* Cs₂CdS₂ (space group Ibam, No. 72), Ga substitutional on Cd (GaCd), 1 of 6 replaced: hybrid DFT (HSE06) energy of substitution 1.14 eV
* ZrRu₂Ge₂ (space group I4/mmm, No. 139): HISS average volume per atom 16.2 Å³ per atom
* Zr₆NO₂ (space group Pnnm, No. 58), neutral N vacancy (VN), 36-atom cell, chemical potentials of the pure elements: DFT-PBEsol defect formation enthalpy ΔH_f 3.94 eV
* Ta₂MoFe (space group Fm3̄m, No. 225): DFT (r2SCAN) near-Fermi-level density of states (DOS, window half-width ≈ 0.2 eV) 0.329 states/eV per atom
* Mo₂V₂S₇Se (space group P1, No. 1), Ta substitutional on Mo (Ta_Mo) (next to 5 S and 1 Se), 1 of 4 replaced: r²SCAN+D3(BJ) near-Fermi-level density of states (DOS, window half-width ≈ 0.4 eV) 0.392 states/eV per atom, spin polarisation in the vicinity of the Fermi level -23.43 %, total spin magnetic moment of the cell 3.578 Bohr magnetons, largest atomic spin magnetic moment 0.923 Bohr magnetons
* CuHfNS (space group R-3m), (11-20) surface, 7.2 Å film: DFT (r2SCAN) γ_surf 1.11 J m⁻²
* (010)-oriented FrZnI₃ surface (space group Cmc2₁, No. 36), 7.4 Å thick: hybrid DFT (HSE06) computed smallest valence-to-conduction band gap at the same k-point 4.295 eV
* TiCoAs (space group Pnma, No. 62): hybrid DFT (HSE06) near-Fermi-level density of states (DOS, window half-width ≈ 0.4 eV) 0.252 states/eV per atom
* WReS₄ (space group P1̄, No. 2), 2D form, 1 layer thick: rVV10 E_vac − E_CBM 5.75 eV
* Al₆PAs₅ (space group C222, No. 21): DFT (r2SCAN) unit-cell parameter a 5.647 Å, b-axis length 16.91 Å, cell length c 5.647 Å
* Lu2O2Se (space group P-3m1), (11-20) surface, 3.7 Å film: hybrid DFT (HSE06) E_vac − E_CBM 2.45 eV
* Ta₃AlC (space group Cmcm, No. 63), Hf substitutional on Ta (HfTa) (15-fold site), with 5.56% hafnium: DFT-PBEsol near-Fermi-level density of states (DOS, window half-width ≈ 0.4 eV) 0.400 states/eV per atom
* (010)-oriented SrPtCuAl₅ surface (space group Imm2, No. 44), 18.2 Å thick: DFT-PBEsol γ_surf 1.34 J m⁻²
* Sc₆ZrSe₈ (space group I4/mmm, No. 139), neutral interstitial Zr (Zrᵢ), 30-atom host supercell: SCAN near-Fermi-level density of states (DOS, window half-width ≈ 0.4 eV) 0.486 states/eV per atom
* TaMo₄S₁₀ (space group Cm, No. 8), neutral S vacancy (VS) (site 6 of 10), 30-atom host supercell: rVV10 near-Fermi-level density of states (DOS, window half-width ≈ 0.4 eV) 0.296 states/eV per atom
* SrAl₂Te₄ (space group P4/nbm, No. 125): PET-OMat-S (machine-learned potential) single-crystal elastic constant C44 15.20 GPa, Poisson's ratio (Voigt–Reuss–Hill average) 0.246, polycrystalline P-wave velocity 2.989 km/s, transverse acoustic velocity v_T in polycrystalline form 1.735 km/s, Debye temperature from elastic wave velocities 176.6 K